Calculated properties

[HSE06] Cu2MgSiSSe3 [Cm], on the lattice of Cu2MnSiSSe3: calculated smallest direct gap = 2.293 eV, median energy of the optical transitions = 6.594 eV
[PBEsol] SnGeO4 [I-4]: elastic constant C33 = 23.21 GPa, elastic constant C44 = 8.67 GPa, longitudinal speed of sound in a polycrystal = 2.865 km/s, transverse speed of sound in a polycrystal = 1.554 km/s, elastic Debye temperature = 194.6 K
[HSE06] calcium metavanadate (CaV2O6) [C2/m, no. 12], +1.2% equibiaxial strain in (001): volume = 15.3 Å³ per atom
[LAK] PtSSb [P213, no. 198]: volume = 21.7 Å³ per atom
[r2SCAN+D3(BJ)] C16H10O4S10 [P-1, no. 2]: calculated band gap = 0.74 eV
[LDA] Cd2HgMg3Se6 [P3m1, no. 156], under 2 GPa pressure: calculated band gap = 0.83 eV
[PBEsol] Cd2Mg2S3Te [R3m, no. 160]: volume = 26.1 Å³ per atom
[LAK] In3AlN2As2 [Pm]: density of states within about 0.2 eV of the Fermi level = 0.043 states/eV per atom
[r2SCAN] AgNi2Zr5 [P-4m2, no. 115]: energy of formation = -0.03 eV per atom
[r2SCAN] HfInZr4 [P4/mmm, no. 123]: density of states within about 0.2 eV of the Fermi level = 1.139 states/eV per atom, shear modulus (Hill average) = 36.55 GPa, Young's modulus (Hill average) = 97.28 GPa, elastic constant C11 = 158.0 GPa, elastic constant C12 = 41.99 GPa, elastic constant C13 = 86.57 GPa
[HSE06] CoMgMnPt [P-42m, no. 111], -1% equibiaxial strain in (100): calculated band gap = 0.00 eV
[LDA] RbPb2F5 [I4/mmm] (remark: doubtful: it includes the strain energy of another functional's geometry): energy of formation = -2.56 eV per atom
[r2SCAN+D3(BJ)-ATM] C16H8Br8GaS4Se8 [C2/c, no. 15], uniaxial [001] strain of +0.5%: density of states within about 0.4 eV of the Fermi level = 0.069 states/eV per atom
[r2SCAN] Ba3MnO6Sb2 [P-3m1, no. 164]: volume = 17.4 Å³ per atom
[PBEsol] AgZnGaS3 [Cm], -1% biaxial strain in the (001) plane: energy relative to the unstrained cell = 1.443 meV/atom, mean in-plane stress, positive in tension = -0.979 GPa
[rev-vdW-DF2] SiSe2 [Ibam], +0.75% uniaxial strain along [100] (remark: doubtful: it relaxed to a cell whose proportions differ from the given one's by over 8%): mean electron mass = 0.58 electron masses
[HSE06] Ga4Rh2Zr3 [P-6, no. 174], under 16 GPa pressure: volume = 15.7 Å³ per atom
[LDA] CrGeTa [P-62m, no. 189] (remark: doubtful: it includes the strain energy of another functional's geometry): energy of formation = -0.26 eV per atom
[r2SCAN] C2Ga4SSe [I-4, no. 82]: density = 5.230 g/cm³, mean distance to the nearest neighbour = 2.106 Å, lattice constant a = 5.155 Å, lattice constant c = 9.891 Å, mean distance from the Ga site to its 2 nearest neighbours = 1.987 Å
[PET-OMat-S (machine-learned potential)] AgMo [R-3m, no. 166]: volume = 16.5 Å³ per atom
[r2SCAN] Hf4MoNb4 [I4/mmm, no. 139], +2.4% uniaxial deformation along [100], cell otherwise fixed: density of states within about 0.2 eV of the Fermi level = 1.401 states/eV per atom, uniaxial stress, positive in tension = 4.738 GPa
[AM05] AgIn2LiSe4 [I-4, no. 82], +2% equibiaxial strain in (100): mean electron mass = 0.13 electron masses
[PBEsol] In4PSb3 [R3m], -1.5% uniaxial strain along [0001]: density of states within about 0.2 eV of the Fermi level = 0.056 states/eV per atom, energy relative to the unstrained cell = 1.712 meV/atom, uniaxial stress, positive in tension = -1.114 GPa
[PET-OMat-S (machine-learned potential)] Al4Ni2Rh [R-3m, no. 166]: energy of formation = -0.73 eV per atom